Computed values

MnBi (#194), Sb on the Bi site (SbBi), 25% Sb doping | DFT (LDA) (remark: doubtful) | electronic density of states near the Fermi level (within about 0.4 eV): 0.992 states/eV per atom | spin polarisation near the Fermi level: -35.34 %
ordered PtGe0.5Si0.5 (#51), neutral Si on the Pt site (SiPt) (next to 2 Ge and 4 Si), 32-atom host supercell | DFT-PBEsol | electronic density of states near the Fermi level (within about 0.4 eV): 0.315 states/eV per atom
ordered NiSe0.5S0.5 (#156), Te on the S site (TeS), substituted fraction x = 1/9 | DFT-PBEsol | electronic density of states near the Fermi level (within about 0.4 eV): 0.694 states/eV per atom
Sc4Fe3CoRh4 (#10) | DFT-PBE | electronic density of states near the Fermi level (within about 0.4 eV): 0.893 states/eV per atom | spin polarisation near the Fermi level: -15.97 % | largest atomic spin magnetic moment: 2.380 Bohr magnetons | alloy formation enthalpy from the Imma parent compounds ScFeRh and ScCoRh: -3.490 meV/atom
TaSe2, Cl on the Se site (ClSe) in a sheet, 4.17% Cl doping | DFT-PBEsol | electronic density of states near the Fermi level (within about 0.4 eV): 0.573 states/eV per atom
β-CoAl, neutral Al on the Co site (AlCo), 32-atom host supercell | DFT-PBE | electronic density of states near the Fermi level (within about 0.4 eV): 0.494 states/eV per atom | spin polarisation near the Fermi level: 6.07 % | largest atomic spin magnetic moment: 0.099 Bohr magnetons
ordered Hf0.5Ti0.5GeSi (#22), Zr on the Ti site (ZrTi), substituted fraction x = 1/6 | DFT-PBE | electronic density of states near the Fermi level (within about 0.4 eV): 0.356 states/eV per atom
HfRhGe (#189) | vdW-DF-cx | electronic density of states near the Fermi level (within about 0.4 eV): 0.584 states/eV per atom
CoNiAl2 (#123), Fe on the Ni site (FeNi), substituted fraction x = 1/8 | DFT-PBE | electronic density of states near the Fermi level (within about 0.4 eV): 0.515 states/eV per atom | spin polarisation near the Fermi level: 5.90 % | total magnetization of the cell: 4.716 Bohr magnetons | largest atomic spin magnetic moment: 0.557 Bohr magnetons
Ti2NbVSi8 (#25), Ge on the Si site (Ge(Si)) (site 1 of 8), 12.5% Ge doping | revPBE | electronic density of states near the Fermi level (within about 0.4 eV): 0.450 states/eV per atom
BeFeNiSi (#216), neutral Be on the Ni site (BeNi), 32-atom host supercell | DFT-PBEsol | electronic density of states near the Fermi level (within about 0.4 eV): 0.451 states/eV per atom | spin polarisation near the Fermi level: -0.89 % | total magnetization of the cell: 0.830 Bohr magnetons | largest atomic spin magnetic moment: 0.429 Bohr magnetons
ScNi2 (#227), Cu on the Ni site (CuNi), substituted fraction x = 1/16 | DFT (LDA) | electronic density of states near the Fermi level (within about 0.4 eV): 0.756 states/eV per atom